Calculated properties

SiH4 on NbSi2(10-12) with Si termination and an Cl precoverage of 9.1 per nm², cell cross-section 1.53 nm^2; rev-vdW-DF2 (remark: the surface itself rearranges; an adsorbed state may be short-lived; the layer has a lower arrangement that the search missed; the search may have missed a lower arrangement of the layer; may include a further rebuilding of the surface); Si-H bond length within the adsorbate: 1.49 Å
SiH4 on tetragonal MoSi2(112), Si-terminated, precovered with (CH3)3CN (2.4 nm⁻²), cell cross-section 1.65 nm^2; rev-vdW-DF2; Si-H bond length within the adsorbate: 1.49 Å
SiH4 adsorbed on Si-terminated MnP-type RhSi(011) (axes b < a < c) precovered with 4.4 CH2CHCH2 per nm², cell cross-section 1.58 nm^2; rev-vdW-DF2; Si-H bond length within the adsorbate: 1.49 Å